First-principles data

* ScAlCO (P6$_3$mc, No. 186): DFT-r2SCAN density 3.58 g/cm³, energy above competing phases -36 meV/atom, cohesive energy 6.45 eV/atom
* rock salt ScN: DFT-r2SCAN density 4.30 g/cm³, cohesive energy 6.59 eV/atom [experiment: density 4.21 g/cm³ (B1), cohesive energy 6.7 eV per atom (rock-salt)]
* CsFeO2 (I-42d): r2SCAN+rVV10 density 5.09 g/cm³, cohesive energy 4.69 eV/atom
* BaB$_4$O$_7$ (R32, No. 155): DFT-r2SCAN density 3.49 g/cm³, energy above competing phases 110 meV/atom, cohesive energy 6.59 eV/atom [experiment: BaB4O7 (monoclinic, P21/c): density 3.57 g/cm³ (single crystal)]
* CsCl-type NiBe: DFT-PBE density 6.32 g/cm³, energy above competing phases -148 meV/atom, cohesive energy 4.71 eV/atom, states at Fermi level 0.60 per eV per atom [experiment: density 6.25 g/cm³ (B2)]
* iron sulfide (FeS) (P321, No. 150): DFT-r2SCAN density 4.87 g/cm³, cohesive energy 4.30 eV/atom [experiment: FeS (phase not stated): cohesive energy 792 kJ/mol (heats of formation); FeS (α, P-62c): density 4.74 g/cm³]
* LiPt2AlO6 (C2/m): r2SCAN+rVV10 density 7.82 g/cm³, energy above competing phases 107 meV/atom, cohesive energy 4.99 eV/atom
* potassium platinum boride (KPt$_2$B$_2$) (Fddd, No. 70): DFT-PBE density 9.24 g/cm³, energy above competing phases 6 meV/atom, cohesive energy 5.09 eV/atom, states at Fermi level 0.22 per eV per atom
* Co$_2$TeO$_6$ (P4$_2$/mnm, No. 136): r2SCAN+rVV10 density 6.65 g/cm³, energy above competing phases -43 meV/atom, cohesive energy 4.55 eV/atom
* silver mercury fluoride (AgHgF$_4$) (I4/mcm, No. 140): DFT-r2SCAN density 7.58 g/cm³, energy above competing phases -6 meV/atom, cohesive energy 2.62 eV/atom
* potassium thallium aluminum fluoride (KTl$_2$AlF$_6$) (Fm$\bar{3}$m, No. 225): DFT-r2SCAN density 6.03 g/cm³, energy above competing phases -6 meV/atom, cohesive energy 4.36 eV/atom
* Ta2BSe2 (R-3m): r2SCAN+rVV10 density 10.13 g/cm³, energy above competing phases 139 meV/atom, cohesive energy 6.46 eV/atom, states at Fermi level 0.46 per eV per atom
* TmOI (P4/nmm): DFT-PBE density 6.62 g/cm³, energy above competing phases -80 meV/atom
* Rb2Mn3Te4 (Ibam): r2SCAN+rVV10 density 4.76 g/cm³, energy above competing phases -67 meV/atom, cohesive energy 3.36 eV/atom
* chromium tantalum tungsten oxide (Cr$_2$TaWO$_8$) (P2, No. 3): DFT-PBEsol density 7.88 g/cm³, states at Fermi level 0.24 per eV per atom
* RbCo3O6 (C2/m): r2SCAN+U density 4.35 g/cm³, energy above competing phases -8 meV/atom
* LiGeBO$_4$ (I$\bar{4}$, No. 82): r2SCAN+U density 3.67 g/cm³, energy above competing phases -15 meV/atom
* manganese indium oxide (MnInO$_3$) (Pnma, No. 62): r2SCAN+U density 6.66 g/cm³, energy above competing phases 59 meV/atom
* potassium manganese iron sulfide (KMnFeS$_3$) (C222$_1$, No. 20): DFT-r2SCAN density 2.85 g/cm³, energy above competing phases 46 meV/atom, cohesive energy 3.96 eV/atom
* SmMnCoSi2 (I-4m2): DFT-PBEsol density 7.02 g/cm³, states at Fermi level 0.83 per eV per atom
* Hf$_6$P$_2$N (C2/m, No. 12): DFT-r2SCAN density 12.45 g/cm³, energy above competing phases 20 meV/atom, cohesive energy 6.70 eV/atom, states at Fermi level 0.43 per eV per atom
* cobalt tin fluoride (CoSnF$_6$) (R$\bar{3}$, No. 148): DFT-r2SCAN density 4.54 g/cm³, energy above competing phases -71 meV/atom, cohesive energy 4.21 eV/atom
* rock salt MnO: r2SCAN+U density 5.38 g/cm³ [experiment: density 5.4 g/cm³ (manganosite)]
* gallium aluminum nitride (GaAlN$_2$) (P3m1, No. 156): DFT-PBE density 4.62 g/cm³, energy above competing phases 6 meV/atom, cohesive energy 5.05 eV/atom